Simulation summary

[HSE06 hybrid DFT] Pb₄Zr₃GeO₁₂ (space group R3m): total magnetic moment per atom = 0.00 Bohr magnetons per atom
[r2SCAN meta-GGA] CaGaC3 (space group R-3m): total magnetic moment per atom = 0.00 Bohr magnetons per atom
[r2SCAN meta-GGA] InGa2N3 (space group P61): total magnetic moment per atom = 0.00 Bohr magnetons per atom
[r2SCAN meta-GGA] lithium zinc nitride LiZn₅N₄ (space group P-42m): total magnetic moment per atom = 0.00 Bohr magnetons per atom
[r2SCAN meta-GGA] Fe₂Co₃ intermetallic (space group I4/mmm): total magnetic moment per atom = 2.27 Bohr magnetons per atom
[r2SCAN meta-GGA] lanthanum magnesium oxide La₂MgO₄ (space group Cmce): total magnetic moment per atom = 0.00 Bohr magnetons per atom
[r2SCAN+U] ZnNi(BO₃)₂ (space group R-3): total magnetic moment per atom = 0.00 Bohr magnetons per atom
[r2SCAN meta-GGA] indium tribromide (space group R-3m): total magnetic moment per atom = 0.00 Bohr magnetons per atom
[r2SCAN meta-GGA] silicon ditelluride (space group Pna2₁): total magnetic moment per atom = 0.00 Bohr magnetons per atom
[r2SCAN meta-GGA] Pb₃BiNiNb₃O₁₃ (space group P1): total magnetic moment per atom = 0.00 Bohr magnetons per atom
[r2SCAN meta-GGA] PaOsGe (space group Pnma): total magnetic moment per atom = 0.00 Bohr magnetons per atom
[r2SCAN meta-GGA] lithium calcium oxide LiCa₃O (space group Pm-3m): total magnetic moment per atom = 0.00 Bohr magnetons per atom
[r2SCAN meta-GGA] YZrIn (space group P63/mmc): total magnetic moment per atom = 0.60 Bohr magnetons per atom
[r2SCAN meta-GGA] ZrRhBi intermetallic (space group F-43m): total magnetic moment per atom = 0.00 Bohr magnetons per atom
[r2SCAN+rVV10] LiGaGe₂Si₅As₂ (space group P2₁/m): total magnetic moment per atom = 0.00 Bohr magnetons per atom
[r2SCAN meta-GGA] elpasolite cesium sodium yttrium fluoride (space group Fm-3m): total magnetic moment per atom = 0.00 Bohr magnetons per atom